DFT results

[the study of a defect (r2SCAN, against HSE06's band edges)] Sn3GeO8 (Immm), interstitial P: defect's formation energy in mid-gap, under the growth that favours it = -0.29 eV, interstitial's formation energy in mid-gap, from its element = -2.11 eV